Relaxed structures from a DFT study of these cases:
- a regular Si-Si bond with added F near the interface of Si4O5N2 on Si(001)
- a regular Si-Si bond near the interface of Si4O5N2 on Si(001)

They can include metastable forms and reference structures, such as a clean host or a free molecule. Learned potentials proposed many of the starting structures, and made any amorphous part.

A periodic cell (FH6N22O54Si154, charge +1), relaxed in HSE06:
237
Lattice="11.5491 0 0 0 11.5491 0 -0.5436 -0.5228 28.8671" pbc="T T T"
O 10.884 7.223 0.154
O 3.299 11.336 0.34
O 0.389 11.358 0.315
Si 10.296 11.399 0.513
Si 9.198 3.767 0.605
Si 4.93 11.189 0.595
Si 2.17 3.587 0.682
O 5.156 5.981 0.653
Si 4.561 7.493 0.667
Si 9.446 7.427 0.982
Si 2.263 7.583 1.025
Si 4.985 3.344 1.134
Si 1.838 11.356 1.125
Si 9.596 1.761 1.849
O 5.542 8.046 1.847
Si 5.645 1.407 2.03
Si 9.558 9.556 1.958
Si 1.786 5.543 2.059
Si 1.847 1.84 2.229
Si 5.444 5.34 2.171
Si 9.352 5.498 2.211
Si 5.527 9.635 2.297
Si 1.815 9.426 2.381
Si 7.646 1.718 3.305
Si 11.379 1.866 3.439
Si 11.377 5.557 3.431
Si 7.622 9.645 3.386
Si 3.77 1.815 3.542
Si 7.415 5.606 3.475
Si 11.338 9.454 3.519
Si 3.597 5.624 3.582
Si 3.685 9.585 3.737
Si 7.503 7.625 4.73
Si 7.601 -0.082 4.831
Si 7.506 3.647 4.771
Si 11.35 7.501 4.817
Si 11.38 11.449 4.786
Si 3.718 3.716 4.929
Si 11.384 3.713 4.874
Si 3.685 7.57 4.927
Si 3.695 -0.044 4.992
Si 1.71 -0.074 6.217
Si 5.675 -0.105 6.22
Si 9.499 -0.102 6.2
Si 1.755 3.694 6.243
Si 5.653 3.682 6.241
Si 9.428 3.704 6.186
Si 9.413 7.542 6.153
Si 1.718 7.554 6.21
Si 5.645 7.573 6.206
Si 1.73 9.514 7.523
Si 9.456 9.49 7.52
Si 1.734 1.793 7.614
Si 5.633 1.773 7.606
Si 9.462 1.794 7.582
Si 1.755 5.641 7.586
Si 5.655 5.641 7.568
Si 9.425 5.639 7.553
Si 5.621 9.502 7.56
Si 3.685 1.761 8.928
Si 3.704 5.645 8.926
Si 11.364 5.641 8.931
Si 3.655 9.51 8.876
Si 7.546 9.508 8.914
Si 11.376 9.514 8.899
Si 7.545 1.767 8.953
Si 11.375 1.786 8.963
Si 7.541 5.643 8.96
Si 3.664 -0.158 10.291
Si -0.167 -0.147 10.321
Si 7.531 -0.149 10.33
Si -0.166 3.705 10.296
Si 3.692 3.686 10.264
Si 7.529 3.692 10.28
Si -0.157 7.607 10.264
Si 3.666 7.61 10.259
Si 7.538 7.599 10.283
Si 1.778 3.669 11.637
Si 5.604 3.692 11.63
Si 9.445 3.654 11.617
Si 9.476 7.625 11.621
Si 5.59 7.674 11.611
Si 1.77 -0.161 11.694
Si 5.571 -0.152 11.668
Si 9.464 -0.143 11.689
Si 1.754 7.573 11.657
Si 9.492 5.629 12.832
Si 5.542 5.704 12.842
Si 5.569 1.768 13.018
Si 1.761 5.598 12.96
Si 1.751 1.767 13.06
Si 9.449 1.773 13.057
Si 1.807 9.472 13.085
Si 5.62 9.532 13.116
Si 9.455 9.505 13.078
Si 7.523 5.785 14.029
Si -0.208 5.447 14.245
Si 3.701 5.681 14.303
Si -0.179 1.72 14.44
Si 7.486 1.732 14.381
Si 3.678 1.821 14.435
Si -0.149 9.428 14.404
Si 3.716 9.465 14.53
Si 7.561 9.634 14.517
Si 7.335 3.87 15.276
Si -0.122 7.368 15.529
Si 7.534 7.548 15.58
Si 3.614 3.816 15.739
Si -0.186 -0.223 15.808
Si 3.732 -0.091 15.813
Si -0.263 3.624 15.831
Si 3.741 7.473 15.868
Si 7.619 -0.004 16.06
Si 9.065 3.861 16.748
Si 5.627 4.45 16.786
Si 9.486 7.076 16.77
Si 5.788 6.8 16.941
Si 1.693 6.874 16.921
Si 1.745 0.195 17.019
H 1.728 1.695 17.014
Si 1.707 4.372 17.061
Si 5.57 -0.03 17.313
N 9.291 5.427 17.415
Si 9.678 -0.032 17.479
O 8.291 2.757 17.766
O 1.386 7.827 18.228
O 5.347 10.121 18.201
O 6.035 3.95 18.329
N 5.64 1.348 18.433
N 9.758 7.635 18.404
O 9.47 10.231 18.444
O 10.232 1.111 18.548
O 1.98 3.71 18.546
O 6.293 6.976 18.496
Si 6.894 2.6 18.601
Si 9.696 6.013 18.948
Si 1.839 -0.049 19.355
Si 9.382 8.94 19.41
O 11.123 5.455 19.469
Si 4.418 9.947 19.545
N 3.552 -0.098 19.612
O 3.414 8.67 19.563
Si 1.81 8.369 19.682
Si 4.532 1.323 19.796
N 1.04 1.488 19.946
Si 7.139 7.071 19.877
Si 10.866 1.312 20.047
Si 1.916 3.04 20.025
N 7.796 8.674 20.008
N 1.187 9.987 20.04
O 7.394 2.318 20.104
N 8.484 5.936 20.128
N 3.471 2.52 20.579
O 1.352 7.104 20.681
O 10.373 9.022 20.743
O 7.549 -0.297 20.819
Si 0.442 5.705 20.819
O 5.404 9.714 20.8
O 10.622 -0.016 20.923
O 10.145 2.478 20.92
H 6.14 6.847 20.926
O 1.32 4.297 20.967
Si 7.004 9.749 21.059
Si 7.037 1.19 21.233
Si -0.096 10.177 21.17
N 5.357 1.164 21.347
Si 9.009 5.646 21.731
N 10.748 5.859 22.041
H 2.895 0.507 22.093
Si 3.866 1.603 22.074
O 8.628 4.154 22.219
Si 9.242 2.667 22.274
O 7.977 1.661 22.459
O 8.086 6.69 22.562
O 7.281 9.263 22.592
O 0.547 10.32 22.666
Si 7.199 7.812 23.298
O 5.611 7.414 23.358
O 10.143 2.441 23.591
O 3.93 2.025 23.657
H 1.225 4.641 23.739
Si 10.947 6.104 23.735
O 10.813 7.684 24.118
Si 0.991 10.852 24.153
H 7.031 4.424 24.318
N 0.821 5.348 24.337
O 3.181 8.08 24.322
O 2.486 -0.082 24.388
O 9.606 5.513 24.455
O 0.032 0.517 24.59
Si 4.663 7.51 24.657
Si 3.569 1.01 24.911
Si 10.469 1.622 24.938
N 7.819 7.781 24.899
N 7 5.104 25.062
N 0.855 9.458 25.14
Si 8.35 6.123 25.276
O 4.891 0.209 25.398
O 4.505 6.049 25.393
Si 10.894 8.711 25.37
Si 2.15 8.438 25.541
O 9.757 9.845 25.485
O 9.213 0.841 25.585
N 5.347 8.596 25.803
O 10.999 2.688 26.024
Si 1.319 5.46 25.985
Si 7.028 8.826 26.018
N 7.241 10.545 26.05
Si 5.687 5.211 26.133
O 3.092 1.922 26.171
O 1.76 7.001 26.188
F 7.687 2.882 26.271
Si 8.883 10.971 26.262
O 2.482 4.424 26.481
Si 5.85 -0.166 26.659
O 2.912 9.269 26.687
N 5.152 3.673 26.779
O 10.885 7.878 26.753
N 8.834 6.154 26.912
Si 3.467 3.253 27.037
N -0.054 5.188 27.014
Si 4.416 9.007 27.166
Si 6.526 2.763 27.319
Si -0.501 3.562 27.369
O 6.274 6.016 27.422
Si 10.428 6.471 27.413
O 6.202 1.2 27.461
O 7.414 8.372 27.537
Si 7.607 6.797 27.925
N 5.051 10.434 27.872
O 9.195 11.008 27.861
O 9.691 3.494 28.243
O 4.374 7.8 28.218
O 0.633 2.869 28.293
H 1.199 7.271 28.533
N 3.236 2.973 28.775
O 7.136 3.229 28.765

A periodic cell (FH6N22O54Si154, net moment 1 μB), relaxed in HSE06:
237
Lattice="11.5491 0 0 0 11.5491 0 -0.5436 -0.5228 28.8671" pbc="T T T"
O 10.888 7.238 0.15
O 0.387 11.344 0.332
O 3.288 11.311 0.344
Si 10.296 11.403 0.534
Si 9.259 3.786 0.601
O 5.138 6.022 0.639
Si 4.926 11.228 0.628
Si 2.228 3.572 0.674
Si 4.554 7.526 0.688
Si 5.156 3.355 0.914
Si 9.454 7.424 0.991
Si 2.26 7.587 1.05
Si 1.838 11.351 1.145
Si 9.589 1.767 1.856
O 5.547 8.077 1.855
Si 9.551 9.554 1.972
Si 5.529 1.458 2.079
Si 5.451 5.275 2.102
Si 1.815 5.524 2.06
Si 1.87 1.833 2.244
Si 9.374 5.497 2.227
Si 5.52 9.661 2.313
Si 1.811 9.425 2.406
Si 7.597 1.711 3.271
Si 11.386 1.856 3.432
Si 11.402 5.548 3.434
Si 7.399 5.596 3.443
Si 7.613 9.643 3.4
Si 11.331 9.446 3.533
Si 3.748 1.731 3.609
Si 3.642 5.59 3.559
Si 3.682 9.569 3.766
Si 7.501 3.637 4.748
Si 7.5 7.606 4.721
Si 7.585 -0.073 4.827
Si 11.354 7.488 4.824
Si 11.371 11.444 4.795
Si 3.714 3.682 4.919
Si 11.384 3.7 4.875
Si 3.69 7.531 4.919
Si 3.655 -0.085 5.055
Si 9.408 7.529 6.149
Si 9.482 -0.106 6.199
Si 1.758 3.679 6.241
Si 5.65 3.668 6.229
Si 9.418 3.694 6.174
Si 1.724 7.536 6.212
Si 5.645 7.556 6.204
Si 5.664 11.422 6.232
Si 1.677 -0.112 6.258
Si 9.42 5.624 7.549
Si 1.709 9.481 7.547
Si 9.448 9.479 7.516
Si 1.725 1.779 7.619
Si 5.63 1.762 7.603
Si 9.457 1.789 7.581
Si 1.749 5.623 7.587
Si 5.652 5.623 7.563
Si 5.623 9.482 7.566
Si 3.681 1.75 8.926
Si 3.701 5.632 8.924
Si 11.356 5.628 8.931
Si 3.651 9.495 8.878
Si 7.544 9.491 8.918
Si 11.358 9.491 8.912
Si 7.54 1.757 8.952
Si 11.367 1.778 8.965
Si 7.537 5.629 8.958
Si -0.174 -0.16 10.32
Si 3.661 -0.169 10.29
Si 7.528 -0.16 10.329
Si -0.174 3.695 10.299
Si 3.687 3.675 10.264
Si 7.524 3.68 10.281
Si -0.171 7.588 10.273
Si 3.662 7.597 10.259
Si 7.535 7.583 10.286
Si 9.439 3.644 11.62
Si 1.773 3.66 11.636
Si 5.6 3.683 11.63
Si 9.467 7.609 11.631
Si 5.585 7.662 11.611
Si 1.764 -0.171 11.692
Si 5.567 -0.162 11.666
Si 9.458 -0.153 11.69
Si 1.748 7.562 11.657
Si 9.485 5.616 12.84
Si 5.537 5.694 12.842
Si 5.564 1.758 13.018
Si 1.757 5.589 12.961
Si 1.746 1.758 13.059
Si 9.444 1.764 13.059
Si 1.802 9.463 13.084
Si 5.616 9.523 13.115
Si 9.45 9.495 13.079
Si 7.516 5.776 14.032
Si -0.212 5.44 14.248
Si 3.697 5.672 14.303
Si -0.183 1.714 14.44
Si 7.481 1.724 14.382
Si 3.673 1.813 14.434
Si -0.153 9.422 14.405
Si 3.712 9.457 14.528
Si 7.556 9.626 14.518
Si 7.329 3.862 15.278
Si -0.126 7.362 15.53
Si 7.53 7.542 15.582
Si 3.61 3.809 15.74
Si -0.189 -0.228 15.809
Si 3.728 -0.099 15.812
Si -0.266 3.618 15.832
Si 3.738 7.467 15.866
Si 7.616 -0.012 16.059
Si 9.062 3.859 16.747
Si 5.622 4.446 16.787
Si 9.482 7.072 16.771
Si 5.784 6.795 16.943
Si 1.69 6.87 16.92
Si 1.742 0.191 17.018
H 1.727 1.691 17.014
Si 1.703 4.368 17.06
Si 5.568 -0.035 17.31
N 9.285 5.423 17.418
Si 9.676 -0.035 17.48
O 8.289 2.753 17.764
O 1.388 7.827 18.226
O 5.346 10.118 18.202
O 6.032 3.948 18.331
N 5.638 1.347 18.426
N 9.755 7.631 18.406
O 9.472 10.228 18.446
O 1.976 3.708 18.546
O 6.289 6.975 18.498
O 10.228 1.11 18.551
Si 6.891 2.597 18.597
Si 9.69 6.01 18.951
Si 1.836 -0.051 19.353
Si 9.381 8.937 19.411
O 11.119 5.452 19.468
Si 4.418 9.946 19.547
N 3.55 -0.099 19.608
O 3.414 8.669 19.566
Si 1.809 8.368 19.682
Si 4.53 1.323 19.788
N 1.037 1.487 19.947
Si 7.134 7.072 19.881
Si 1.913 3.039 20.026
N 7.794 8.675 20.006
N 1.185 9.986 20.037
Si 10.863 1.312 20.051
O 7.394 2.319 20.099
N 8.477 5.935 20.13
N 3.471 2.519 20.572
O 1.35 7.102 20.677
O 10.374 9.02 20.743
O 7.551 -0.294 20.81
Si 0.435 5.705 20.821
O 5.406 9.717 20.801
O 10.618 -0.02 20.921
O 10.144 2.477 20.926
H 6.132 6.851 20.926
O 1.314 4.296 20.965
Si 7.007 9.753 21.06
Si 7.037 1.192 21.229
Si -0.095 10.176 21.172
N 5.358 1.161 21.334
Si 9.002 5.656 21.738
N 10.741 5.873 22.036
H 2.895 0.507 22.082
Si 3.87 1.6 22.068
O 8.627 4.16 22.218
Si 9.24 2.672 22.281
O 7.974 1.665 22.455
O 8.081 6.711 22.553
O 7.293 9.278 22.592
O 0.554 10.327 22.66
Si 7.201 7.829 23.309
O 5.61 7.454 23.361
O 3.949 2.019 23.643
O 10.135 2.45 23.6
H 1.182 4.641 23.748
Si 10.943 6.137 23.729
O 10.806 7.718 24.101
Si 0.998 10.865 24.15
N 0.824 5.394 24.319
O 3.19 8.116 24.322
O 2.498 -0.076 24.372
H 7.085 4.371 24.386
O 9.604 5.54 24.444
O 0.04 0.535 24.571
Si 4.668 7.542 24.669
Si 3.58 1.016 24.909
Si 10.482 1.637 24.95
N 7.818 7.798 24.907
N 6.999 5.13 25.042
N 0.855 9.477 25.137
Si 8.349 6.138 25.283
O 4.898 0.223 25.414
O 4.511 6.076 25.386
Si 10.894 8.73 25.369
Si 2.158 8.468 25.543
O 9.76 9.865 25.489
O 9.236 0.857 25.611
N 5.349 8.62 25.822
O 11.035 2.71 26.014
Si 1.328 5.49 25.969
Si 7.03 8.842 26.037
O 3.08 1.944 26.135
Si 5.687 5.223 26.124
N 7.247 10.56 26.063
F 7.635 2.886 26.235
O 1.769 7.03 26.179
Si 8.888 10.985 26.282
O 2.486 4.441 26.414
Si 5.858 -0.146 26.683
O 10.887 7.88 26.738
O 2.916 9.308 26.681
N 5.149 3.691 26.752
N 8.841 6.16 26.913
Si 3.459 3.275 27.011
N -0.031 5.205 27.009
Si 4.413 9.039 27.187
Si 6.517 2.789 27.348
Si -0.449 3.572 27.373
O 6.274 6.04 27.407
Si 10.436 6.475 27.413
O 6.234 1.212 27.476
O 7.43 8.378 27.547
Si 7.611 6.797 27.931
N 5.052 10.46 27.894
O 9.203 11.006 27.876
O 9.752 3.521 28.246
O 4.352 7.828 28.227
O 0.656 2.859 28.3
H 1.196 7.282 28.557
N 3.221 2.995 28.716
O 7.249 3.295 28.712

A periodic cell (FH6N22O54Si154, net moment 1 μB), relaxed in HSE06:
237
Lattice="11.5491 0 0 0 11.5491 0 -0.5436 -0.5228 28.8671" pbc="T T T"
O 3.076 11.152 0.109
O 10.863 7.201 0.154
Si 4.707 11.412 0.306
Si 4.92 2.2 0.438
O 0.286 11.398 0.355
Si 10.196 11.402 0.538
Si 9.165 3.755 0.626
Si 2.206 3.506 0.685
Si 4.674 7.412 0.719
O 5.28 5.898 0.924
Si 9.422 7.404 0.982
Si 2.352 7.519 1.079
Si 1.762 11.303 1.091
O 5.652 8.324 1.639
Si 9.58 1.798 1.897
Si 9.504 9.555 1.966
Si 1.851 5.485 2.093
Si 9.345 5.498 2.248
Si 5.489 9.884 2.186
Si 1.917 1.79 2.257
Si 5.517 5.18 2.415
Si 1.793 9.397 2.373
Si 5.629 2.777 2.503
Si 11.413 1.88 3.435
Si 7.662 1.962 3.404
Si 11.402 5.566 3.431
Si 7.56 9.777 3.371
Si 11.314 9.466 3.515
Si 7.47 5.718 3.599
Si 3.749 1.975 3.698
Si 3.606 5.637 3.675
Si 3.692 9.655 3.685
Si 11.382 -0.076 4.785
Si 7.57 0.055 4.818
Si 11.35 7.523 4.822
Si 7.51 7.764 4.763
Si 11.391 3.738 4.896
Si 7.595 3.792 4.935
Si 3.697 7.646 4.915
Si 3.724 0.018 4.985
Si 3.624 3.808 5.111
Si 5.677 -0.054 6.244
Si 1.726 -0.029 6.206
Si 9.485 -0.026 6.187
Si 1.726 7.62 6.209
Si 5.644 7.638 6.222
Si 9.424 7.626 6.176
Si 5.649 3.748 6.296
Si 9.494 3.789 6.295
Si 1.684 3.777 6.366
Si 1.729 9.573 7.531
Si 9.464 9.572 7.531
Si 1.722 1.82 7.643
Si 5.633 1.823 7.633
Si 9.48 1.838 7.619
Si 1.728 5.741 7.643
Si 5.649 5.711 7.6
Si 9.45 5.738 7.609
Si 5.629 9.557 7.582
Si 3.681 1.802 8.945
Si -0.168 9.58 8.915
Si 3.655 9.558 8.886
Si 7.555 9.553 8.929
Si -0.169 1.815 9.004
Si 7.549 1.805 8.972
Si 3.697 5.704 8.953
Si 7.542 5.697 8.983
Si 11.361 5.739 8.998
Si 3.664 -0.118 10.306
Si 7.534 -0.111 10.347
Si 3.687 3.731 10.274
Si 7.53 3.735 10.29
Si -0.163 3.757 10.308
Si 7.541 7.648 10.303
Si -0.161 7.69 10.31
Si 3.664 7.665 10.279
Si -0.162 -0.108 10.36
Si 1.778 3.707 11.65
Si 5.603 3.727 11.636
Si 9.446 3.691 11.625
Si 5.59 7.715 11.624
Si 9.469 7.672 11.649
Si 1.778 -0.128 11.717
Si 5.571 -0.121 11.678
Si 9.461 -0.113 11.71
Si 1.758 7.623 11.682
Si 5.54 5.738 12.845
Si 9.491 5.663 12.839
Si 5.568 1.798 13.022
Si 1.763 5.636 12.969
Si 1.754 1.801 13.07
Si 9.448 1.807 13.064
Si 1.812 9.508 13.11
Si 9.449 9.54 13.102
Si 5.62 9.564 13.13
Si 7.52 5.808 14.032
Si -0.208 5.472 14.246
Si 3.703 5.704 14.311
Si -0.179 1.739 14.442
Si 3.68 1.843 14.441
Si 7.484 1.752 14.382
Si -0.149 9.453 14.415
Si 3.719 9.484 14.544
Si 7.557 9.654 14.53
Si 7.33 3.889 15.274
Si -0.122 7.389 15.53
Si 7.528 7.566 15.586
Si 3.619 3.835 15.743
Si -0.193 -0.203 15.814
Si 3.728 -0.074 15.815
Si -0.26 3.642 15.823
Si 3.741 7.49 15.879
Si 7.619 0.011 16.056
Si 9.069 3.871 16.731
Si 5.631 4.457 16.795
Si 9.484 7.087 16.762
Si 5.785 6.805 16.943
Si 1.689 6.882 16.919
Si 1.74 0.203 17.019
H 1.727 1.702 17.032
Si 1.705 4.383 17.053
Si 5.573 -0.031 17.297
N 9.301 5.434 17.396
Si 9.669 -0.028 17.484
O 8.302 2.764 17.751
O 1.372 7.825 18.23
O 5.361 10.117 18.187
O 6.05 3.948 18.335
N 5.645 1.352 18.404
N 9.757 7.633 18.398
O 9.451 10.23 18.443
O 1.972 3.705 18.532
O 6.292 6.968 18.497
O 10.224 1.113 18.555
Si 6.908 2.592 18.589
Si 9.708 6.009 18.932
Si 1.84 -0.06 19.349
O 11.138 5.454 19.449
Si 9.37 8.932 19.404
O 3.414 8.662 19.539
Si 4.422 9.937 19.525
N 3.558 -0.107 19.58
Si 1.812 8.36 19.681
Si 4.538 1.317 19.759
N 1.042 1.476 19.942
Si 7.146 7.039 19.875
Si 10.87 1.301 20.05
Si 1.917 3.029 20.008
N 7.793 8.647 20.01
N 1.192 9.978 20.042
O 7.423 2.27 20.079
N 8.492 5.899 20.102
N 3.476 2.507 20.543
O 1.358 7.092 20.678
O 10.369 9.004 20.728
O 7.551 -0.339 20.836
Si 0.447 5.69 20.811
O 5.396 9.695 20.787
O 10.618 -0.037 20.906
O 10.164 2.455 20.945
H 6.145 6.802 20.916
O 1.325 4.282 20.952
Si 6.993 9.71 21.068
Si 7.044 1.159 21.218
Si -0.104 10.157 21.16
N 5.363 1.15 21.305
Si 9.014 5.602 21.707
H 2.898 0.475 22.03
Si 3.866 1.574 22.027
N 10.746 5.823 22.022
O 8.631 4.114 22.204
Si 9.247 2.63 22.294
O 7.973 1.631 22.451
O 8.094 6.656 22.514
O 7.246 9.201 22.594
O 0.508 10.285 22.659
O 5.607 7.304 23.316
Si 7.186 7.735 23.28
O 3.924 1.98 23.603
O 10.13 2.389 23.622
H 1.115 4.475 23.745
Si 10.932 6.035 23.726
O 10.809 7.605 24.134
Si 0.971 10.795 24.148
O 2.477 -0.152 24.303
N 0.789 5.246 24.309
O 3.171 7.952 24.262
H 7.077 4.282 24.354
O 9.585 5.432 24.42
O 0.025 0.462 24.618
Si 4.651 7.378 24.615
Si 3.568 0.93 24.831
N 7.822 7.688 24.869
Si 10.448 1.559 24.974
N 6.99 5.029 25.024
N 0.857 9.384 25.105
O 4.895 0.126 25.286
Si 8.34 6.037 25.264
O 4.496 5.922 25.355
Si 10.897 8.648 25.378
Si 2.141 8.331 25.479
O 9.769 9.788 25.503
O 9.179 0.766 25.58
N 5.337 8.453 25.759
Si 1.282 5.365 25.96
Si 7.01 8.707 25.986
N 7.232 10.412 25.974
O 3.067 1.825 26.076
O 10.966 2.61 26.08
Si 5.679 5.088 26.111
O 1.717 6.908 26.122
F 7.66 2.9 26.338
Si 8.848 10.893 26.261
O 2.44 4.324 26.434
Si 5.839 -0.294 26.547
O 2.911 9.126 26.63
N 5.122 3.559 26.738
O 10.892 7.829 26.765
N 8.831 6.101 26.895
Si 3.428 3.146 26.971
N -0.076 5.129 27.01
Si 4.402 8.831 27.134
O 6.334 1.048 27.301
Si 6.482 2.654 27.366
Si 11.004 3.52 27.413
O 6.272 5.88 27.414
Si 10.419 6.423 27.418
O 7.362 8.27 27.515
N 4.986 10.32 27.744
Si 7.586 6.7 27.916
O 9.111 10.957 27.87
O 4.316 7.564 28.126
O 9.629 3.524 28.25
O 0.525 2.846 28.407
N 3.144 2.753 28.647
H 1.294 7.173 28.574
O 7.124 3.127 28.795

A periodic cell (FH6N22O54Si154, charge -1), relaxed in HSE06:
237
Lattice="11.5491 0 0 0 11.5491 0 -0.5436 -0.5228 28.8671" pbc="T T T"
O 7.648 3.656 0.149
O 10.845 7.221 0.137
O 3.111 11.214 0.125
Si 5.065 2.314 0.265
Si 4.75 11.5 0.282
O 0.305 11.4 0.351
Si 10.212 11.402 0.521
Si 2.203 3.492 0.68
Si 9.179 3.769 0.674
Si 4.685 7.423 0.717
O 5.294 5.912 0.933
Si 9.407 7.397 0.974
Si 2.364 7.515 1.084
Si 1.784 11.323 1.088
O 5.656 8.346 1.635
Si 9.603 1.796 1.904
Si 9.508 9.554 1.954
Si 1.865 5.479 2.098
Si 5.503 9.917 2.162
Si 1.912 1.796 2.271
Si 9.382 5.512 2.276
Si 5.609 2.747 2.442
Si 5.533 5.16 2.406
Si 1.812 9.406 2.361
Si 11.418 1.873 3.448
Si 7.65 1.964 3.38
Si 11.43 5.581 3.449
Si 7.565 9.781 3.365
Si 11.327 9.47 3.5
Si 7.483 5.717 3.595
Si 3.761 1.976 3.687
Si 3.626 5.637 3.672
Si 3.712 9.663 3.675
Si 11.39 -0.081 4.789
Si 7.575 0.064 4.807
Si 11.369 7.537 4.827
Si 7.518 7.766 4.756
Si 11.4 3.74 4.899
Si 7.6 3.785 4.921
Si 3.711 7.651 4.905
Si 3.729 0.023 4.98
Si 3.634 3.805 5.104
Si 5.684 -0.052 6.237
Si 1.735 -0.032 6.207
Si 9.488 -0.026 6.182
Si 1.744 7.628 6.209
Si 5.654 7.642 6.218
Si 9.433 7.63 6.17
Si 5.659 3.748 6.289
Si 9.496 3.79 6.288
Si 1.696 3.776 6.363
Si 1.741 9.575 7.535
Si 9.469 9.574 7.529
Si 1.73 1.82 7.64
Si 5.641 1.823 7.628
Si 9.488 1.84 7.614
Si 1.738 5.742 7.638
Si 5.657 5.711 7.593
Si 9.457 5.74 7.602
Si 5.636 9.56 7.579
Si 3.69 1.802 8.942
Si 3.706 5.705 8.948
Si -0.162 9.581 8.912
Si 3.665 9.56 8.888
Si 7.561 9.554 8.927
Si -0.162 1.816 9
Si 7.556 1.806 8.968
Si 7.549 5.7 8.978
Si 11.369 5.74 8.992
Si 3.671 -0.115 10.306
Si 7.541 -0.109 10.345
Si 3.694 3.732 10.27
Si 7.536 3.736 10.286
Si -0.156 3.759 10.303
Si 7.547 7.649 10.301
Si -0.155 7.691 10.306
Si 3.671 7.665 10.277
Si -0.156 -0.107 10.357
Si 1.784 3.708 11.646
Si 5.609 3.727 11.633
Si 9.453 3.691 11.621
Si 5.596 7.715 11.623
Si 9.475 7.673 11.647
Si 1.784 -0.127 11.714
Si 5.577 -0.12 11.677
Si 9.467 -0.112 11.708
Si 1.763 7.624 11.678
Si 5.546 5.738 12.844
Si 9.497 5.663 12.837
Si 5.573 1.799 13.021
Si 1.768 5.636 12.966
Si 1.759 1.802 13.068
Si 9.454 1.809 13.062
Si 1.817 9.509 13.106
Si 9.454 9.54 13.1
Si 5.624 9.565 13.128
Si 7.526 5.807 14.029
Si -0.203 5.472 14.245
Si 3.708 5.704 14.309
Si -0.174 1.74 14.441
Si 3.684 1.843 14.44
Si 7.489 1.752 14.381
Si -0.144 9.454 14.412
Si 3.723 9.485 14.542
Si 7.562 9.655 14.528
Si 7.334 3.889 15.271
Si -0.118 7.39 15.528
Si 7.533 7.567 15.582
Si 3.622 3.835 15.742
Si -0.19 -0.203 15.813
Si 3.73 -0.074 15.814
Si -0.256 3.642 15.823
Si 3.744 7.49 15.877
Si 7.621 0.011 16.056
Si 9.072 3.871 16.729
Si 5.635 4.456 16.794
Si 9.488 7.089 16.76
Si 5.789 6.805 16.938
Si 1.691 6.883 16.919
Si 1.742 0.199 17.021
H 1.728 1.697 17.032
Si 1.708 4.382 17.055
Si 5.573 -0.03 17.297
N 9.305 5.436 17.388
Si 9.671 -0.029 17.483
O 8.304 2.766 17.749
O 1.373 7.829 18.227
O 5.361 10.116 18.183
O 6.053 3.947 18.334
N 5.644 1.353 18.403
N 9.759 7.634 18.395
O 9.451 10.228 18.44
O 10.228 1.114 18.549
O 1.978 3.7 18.531
O 6.296 6.973 18.488
Si 6.91 2.59 18.589
Si 9.707 6.007 18.928
Si 1.843 -0.064 19.353
O 11.14 5.453 19.439
Si 9.37 8.931 19.405
O 3.415 8.661 19.533
Si 4.424 9.935 19.523
N 3.561 -0.109 19.576
Si 1.812 8.359 19.682
Si 4.539 1.317 19.764
N 1.044 1.473 19.939
Si 7.146 7.037 19.872
Si 10.872 1.298 20.048
Si 1.919 3.026 20.01
N 7.793 8.645 20.007
N 1.195 9.976 20.045
O 7.429 2.259 20.074
N 8.486 5.891 20.088
N 3.477 2.504 20.546
O 1.357 7.089 20.671
O 10.373 9.002 20.724
O 7.55 -0.346 20.838
Si 0.439 5.689 20.81
O 5.398 9.692 20.782
O 10.614 -0.043 20.892
O 10.172 2.45 20.946
O 1.319 4.28 20.945
H 6.133 6.798 20.901
Si 6.994 9.703 21.075
Si 7.048 1.153 21.221
Si -0.104 10.157 21.165
N 5.367 1.15 21.303
Si 9.003 5.6 21.701
H 2.908 0.464 22.021
Si 3.87 1.569 22.038
N 10.734 5.83 22.008
O 8.633 4.107 22.181
Si 9.253 2.629 22.297
O 7.983 1.624 22.447
O 8.078 6.665 22.479
O 7.242 9.189 22.595
O 0.503 10.299 22.66
O 5.578 7.314 23.297
Si 7.16 7.716 23.277
O 3.92 1.974 23.605
O 10.131 2.396 23.627
Si 10.91 6.05 23.716
H 1.058 4.462 23.765
O 10.788 7.622 24.108
Si 0.97 10.804 24.158
O 2.479 -0.155 24.296
N 0.768 5.272 24.295
O 3.157 7.942 24.27
O 9.567 5.434 24.398
O 0.023 0.475 24.623
Si 4.641 7.364 24.619
H 7.234 4.049 24.666
Si 3.559 0.936 24.851
N 7.784 7.641 24.864
Si 10.437 1.563 24.987
N 6.976 4.976 24.971
N 0.849 9.386 25.1
O 4.889 0.15 25.314
O 4.517 5.909 25.339
Si 8.306 5.997 25.256
Si 10.881 8.658 25.36
Si 2.134 8.336 25.485
O 9.767 9.806 25.464
O 9.158 0.774 25.568
N 5.319 8.45 25.755
N 7.236 10.366 25.936
Si 1.244 5.38 25.953
Si 6.993 8.676 25.985
O 2.992 1.83 26.061
O 10.939 2.617 26.096
Si 5.675 5.02 26.1
O 1.687 6.919 26.124
Si 8.83 10.893 26.244
O 2.373 4.322 26.402
Si 5.885 -0.287 26.541
O 2.901 9.136 26.636
F 7.467 3.083 26.658
N 5.034 3.56 26.727
O 10.856 7.832 26.741
N 8.81 6.082 26.883
Si 3.373 3.161 26.954
N -0.107 5.138 27.004
Si 4.399 8.849 27.134
O 6.563 0.988 27.216
Si 10.978 3.532 27.43
O 6.246 5.853 27.401
Si 10.388 6.428 27.404
O 7.346 8.238 27.513
Si 6.253 2.569 27.65
N 5.003 10.33 27.734
O 9.136 10.926 27.849
Si 7.558 6.661 27.906
O 4.309 7.579 28.127
O 9.614 3.552 28.278
O 0.493 2.858 28.426
N 3.107 2.76 28.634
H 1.291 7.161 28.583
